Simulation summary

TlSbP2Se6 [#4] by r²SCAN+rVV10 and r²SCAN => strongest infrared line 506 cm-1, strongest infrared line's intensity 354 km/mol, total infrared intensity 2356 km/mol, highest polar longitudinal frequency 514 cm-1
Ti4Cr2Ba2O13 [#12] by r²SCAN+U and HSE06 => strongest infrared line 630 cm-1, strongest infrared line's intensity 2705 km/mol, total infrared intensity 27759 km/mol, highest polar longitudinal frequency 897 cm-1